Calculations on trigonal Sn2ZrSSe5 (space group P3m1, trigonal) with r2SCAN+rVV10 yield a mean atomic volume of 26 Å³ per atom.

With PET-OMAD-S (machine-learned potential), we obtain for tetragonal InPd2Zr2P (space group I-42d, tetragonal) a bulk elastic modulus of 132 GPa.

With WC, we obtain for rhombohedral AlPrH6 (space group R-3m, rhombohedral) a highest spin moment of any atom of 1.954 Bohr magnetons.

Calculations on monoclinic Y5CsS8 (space group C2/m, monoclinic) (ε_biax = -1.2% in the (001) plane) with PBEsol yield a strain energy of 2.509 meV atom⁻¹ and a ⟨σ∥⟩ (tension positive) of -1.222 GPa.